Simulation summary

We ran DFT (r2SCAN) on La3MnWO6S3 in P63/m, no. 176 (remark: has imaginary modes) and found that its largest imaginary phonon frequency is -132 cm^-1. We ran r²SCAN+rVV10 on BaLaAgS3 in Cmcm, no. 63 (remark: has imaginary modes) and found that its largest imaginary phonon frequency is -16 cm^-1, its max. phonon frequency is 283 cm^-1 and its highest zone-center longitudinal optical phonon frequency is 283 cm^-1. We ran DFT (r2SCAN) on AgSb2O6 in C2/m, no. 12 (remark: has imaginary modes) and found that its largest imaginary phonon frequency is -70 cm^-1. We ran DFT (r2SCAN) on Ag2Mn2TaS6 in C2/m, no. 12 (remark: has imaginary modes) and found that its largest imaginary phonon frequency is -69 cm^-1. We ran DFT (r2SCAN) on Cs3Ba4(CO3)3F5 in P63mc (remark: has imaginary modes) and found that its largest imaginary phonon frequency is -25 cm^-1, its max. phonon frequency is 1471 cm^-1 and its highest zone-center longitudinal optical phonon frequency is 1471 cm^-1. We ran r²SCAN+U on Y2MgVO6 in R-3, no. 148 (remark: has imaginary modes) and found that its largest imaginary phonon frequency is -387 cm^-1 and its max. phonon frequency is 749 cm^-1. We ran r²SCAN+rVV10 on brucite Mg(OH)2 (remark: has imaginary modes) and found that its largest imaginary phonon frequency is -143 cm^-1, its max. phonon frequency is 3845 cm^-1 and its highest zone-center longitudinal optical phonon frequency is 3845 cm^-1. We ran DFT (r2SCAN) on Ir7Si in Fm-3m, no. 225 (remark: has imaginary modes) and found that its largest imaginary phonon frequency is -61 cm^-1 and its max. phonon frequency is 236 cm^-1. We ran DFT (r2SCAN) on Sr2CaF7 in C2/m, no. 12 (remark: has imaginary modes) and found that its largest imaginary phonon frequency is -436 cm^-1. We ran DFT (r2SCAN) on MgInTiS4 in Imma, no. 74 (remark: has imaginary modes) and found that its largest imaginary phonon frequency is -25 cm^-1. When CaV2O2F8 in C2/m is calculated with r²SCAN+rVV10 (remark: has imaginary modes), the largest imaginary phonon frequency is -48 cm^-1, the max. phonon frequency is 1146 cm^-1 and the highest zone-center longitudinal optical phonon frequency is 1146 cm^-1. We ran r²SCAN+rVV10 on Sn3P2Se6 in P-3, no. 147 (remark: has imaginary modes) and found that its largest imaginary phonon frequency is -20 cm^-1. We ran DFT (r2SCAN) on Ca3Hf3WN8 in R-3m (remark: has imaginary modes) and found that its largest imaginary phonon frequency is -143 cm^-1 and its max. phonon frequency is 703 cm^-1. When Ba3Ga2ZrO8 in P-3m1, no. 164 is calculated with DFT (r2SCAN) (remark: has imaginary modes), the largest imaginary phonon frequency is -96 cm^-1, the max. phonon frequency is 822 cm^-1 and the highest zone-center longitudinal optical phonon frequency is 821 cm^-1. We ran DFT (r2SCAN) on ordered Sn0.8Ge0.2S in I4, no. 79 (remark: has imaginary modes) and found that its largest imaginary phonon frequency is -106 cm^-1, its max. phonon frequency is 256 cm^-1 and its highest zone-center longitudinal optical phonon frequency is 246 cm^-1. We ran r²SCAN+U on NbV2O7 in Pa-3, no. 205 (remark: has imaginary modes) and found that its largest imaginary phonon frequency is -222 cm^-1.